Simulation summary

Q: What does r²SCAN give for an O atom (bonded to 2 In and 1 Ga; 3.13 Å from the defect) at an O vacancy holding two H (charge 0; as two H on metals; the missing O was bonded to 3 Ga; nearest metals Ga at 2.1 Å, Ga at 2.3 Å, Ga at 2.9 Å, Zn at 3.0 Å and Ga at 3.2 Å) in non-crystalline In–Ga–Zn oxide with [In]:[Ga]:[Zn] = 1:4:1 (remark: not checked against measurements; a learned potential made the glass; includes a lasting rearrangement of the glass; with the core hole its sign may differ)?
A: The initial-state O 1s core-level binding energy shift relative to the O average in the defect-free film is 0.07 eV and the initial-state O 1s core-level shift (CLS) from the same atom's binding energy in the pristine structure is 0.38 eV.

Task: estimate the r²SCAN result for an O atom (bonded to 1 Ga and 3 Zn; 3.44 Å from the defect) at interstitial H (charge -1; as a hydroxyl; nearest metals Zn at 2.2 Å, Zn at 2.4 Å, Zn at 2.4 Å, Zn at 2.5 Å and Zn at 2.6 Å) in amorphous Ga-Zn oxide (Ga:Zn = 1:2) (remark: not checked against measurements; a learned potential made the glass; metals trap two of the electrons, and in HSE06 such forms are almost never as stable as charge +1; includes a lasting rearrangement of the glass; without the cell's charged background, about 0.2 eV higher per unit of positive charge; with the core hole its sign may differ).
Answer: initial-state O 1s core-level binding energy shift relative to the O average in the defect-free film 0.02 eV and initial-state O 1s core-level shift (CLS) from the same atom's binding energy in the pristine structure -0.16 eV

Q: What does r²SCAN give for an O atom (bonded to 3 In; 3.72 Å from the defect) at interstitial H (charge +1; as a hydroxyl; nearest metals In at 2.4 Å, In at 2.6 Å, Zn at 2.8 Å, In at 2.8 Å and In at 2.8 Å) in amorphous indium zinc oxide with an atomic In:Zn ratio of 5:1 (remark: not checked against measurements; a learned potential made the glass; without the cell's charged background, about 0.2 eV higher per unit of positive charge; with the core hole its sign may differ)?
A: The initial-state O 1s core-level binding energy shift relative to the O average in the defect-free film is -0.01 eV and the initial-state O 1s core-level shift (CLS) from the same atom's binding energy in the pristine structure is 0.30 eV.

Task: estimate the r²SCAN result for an O atom (neighbours In at 2.03 Å (which has 5 O), In at 2.12 Å (5 O), In at 2.17 Å (5 O); 2.7 Å from the defect) at an O vacancy (charge 0; the missing O was bonded to 3 In; nearest metals In at 1.7 Å, In at 2.1 Å, In at 2.5 Å, In at 3.1 Å and In at 3.1 Å) in amorphous In-Ga-Zn oxide (In:Ga:Zn = 4:1:1) (remark: not checked against measurements; a learned potential made the glass; it may ionize in a larger cell; with the core hole its sign may differ).
Answer: initial-state O 1s core-level binding energy shift relative to the O average in the defect-free film -0.35 eV and initial-state O 1s core-level shift (CLS) from the same atom's binding energy in the pristine structure 0.46 eV

Task: estimate the r²SCAN result for an O atom (bonded to 4 In; 3.83 Å from the defect) at interstitial H (charge -1; as a hydroxyl; nearest metals Zn at 2.6 Å, Ga at 2.7 Å, In at 2.7 Å, In at 2.7 Å and Zn at 3.1 Å) in amorphous In-Ga-Zn oxide (In:Ga:Zn = 2:1:1) (remark: not checked against measurements; a learned potential made the glass; it may ionize in a larger cell; metals trap two of the electrons, and in HSE06 such forms are almost never as stable as charge +1; without the cell's charged background, about 0.2 eV higher per unit of positive charge; with the core hole its sign may differ).
Answer: initial-state O 1s core-level binding energy shift relative to the O average in the defect-free film 0.34 eV and initial-state O 1s core-level shift (CLS) from the same atom's binding energy in the pristine structure 0.13 eV

Q: What does r²SCAN give for an O atom (bonded to 2 In and 2 Zn; 3.74 Å from the defect) at an O vacancy holding two H (charge +2; as one H on metal and a hydroxyl; the missing O was bonded to 2 In and 1 Zn; nearest metals Zn at 1.9 Å, In at 2.0 Å, In at 2.0 Å, In at 3.2 Å and Zn at 3.9 Å) in amorphous indium zinc oxide with an atomic In:Zn ratio of 1:2 (remark: not checked against measurements; a learned potential made the glass; without the cell's charged background, about 0.2 eV higher per unit of positive charge; with the core hole its sign may differ)?
A: The initial-state O 1s core-level binding energy shift relative to the O average in the defect-free film is 0.31 eV and the initial-state O 1s core-level shift (CLS) from the same atom's binding energy in the pristine structure is -0.02 eV.

Task: estimate the r²SCAN result for an O atom (bonded to 1 In, 2 Ga and 1 Zn; 2.48 Å from the defect) at an O vacancy holding two H (charge 0; as two H on metals; the missing O was bonded to 2 In and 1 Ga; nearest metals Ga at 1.8 Å, In at 2.1 Å, In at 2.5 Å, Ga at 3.0 Å and Zn at 3.0 Å) in non-crystalline In–Ga–Zn oxide with [In]:[Ga]:[Zn] = 2:3:1 (remark: not checked against measurements; a learned potential made the glass; with the core hole its sign may differ).
Answer: initial-state O 1s core-level binding energy shift relative to the O average in the defect-free film 0.62 eV and initial-state O 1s core-level shift (CLS) from the same atom's binding energy in the pristine structure -0.43 eV

Task: estimate the r²SCAN result for an O atom (bonded to 4 Ga; 2.74 Å from the defect) at an O vacancy with one H 3.9 Å away (charge +1; as H on metal; the missing O was bonded to 3 Ga; the metals nearest to the vacant site are Ga at 1.8 Å, Ga at 2.1 Å, Ga at 2.4 Å, Ga at 2.9 Å and Ga at 3.2 Å) in amorphous gallium zinc oxide with an atomic Ga:Zn ratio of 5:1 (remark: not checked against measurements; a learned potential made the glass; without the cell's charged background, about 0.2 eV higher per unit of positive charge; with the core hole its sign may differ).
Answer: initial-state O 1s core-level binding energy shift relative to the O average in the defect-free film -0.06 eV and initial-state O 1s core-level shift (CLS) from the same atom's binding energy in the pristine structure 0.07 eV